First-principles data

With r²SCAN+D3(BJ)-ATM, we obtain for SrCdSn2O6 (R3, No. 146) a direction-averaged hole mass m_h (harmonic mean) of 2.137 m_0, an ω_max(Γ) of the simulation cell of 639.4 cm⁻¹ and an enthalpy of mixing ΔH_mix from the R-3 end members CdSnO3 and SrSnO3 of -1.164 meV atom⁻¹.

With r²SCAN+D3(BJ), we obtain for LiSe8 (C2/m, No. 12) a formation energy of -0.10 eV/atom.

With HISS, we obtain for CaTiPt2Ge (I-4m2, No. 119) a lowest zone-center optical phonon frequency (negative if imaginary) of 90.68 cm⁻¹.

With vdW-DF2, we obtain for TaAgZn2 (P4mm, No. 99) a V/N of 17.8 Å³ per atom.

With MACE-MPA-0 (machine-learned potential), we obtain for HfNb3O6 (R-3, No. 148) a C44 of 61.95 GPa, a Poisson's ratio (Voigt–Reuss–Hill average) of 0.328, a polycrystalline P-wave velocity of 5.602 km s⁻¹, a speed of sound (shear waves, polycrystal) of 2.832 km s⁻¹ and a θ_D from elastic constants of 388.8 K.

Calculations on ordered Sn0.5Si0.5HfO4 (C2/m, No. 12) with GGA-PBEsol yield a long-wavelength index of refraction (isotropic average) of 2.116.

With PBEsol+DMFT, we obtain for Mn2FeAl (P4/mmm, No. 123) a max. long-lived d moment (PM state) of 1.894 Bohr magnetons and a maximum instantaneous local moment of a d shell of 2.618 Bohr magnetons.

With r2SCAN meta-GGA, we obtain for Zr3Mo (P4/nmm) (remark: doubtful) a near-Fermi-level density of states (DOS, window half-width ≈ 0.2 eV) of 1.423 states/eV per atom.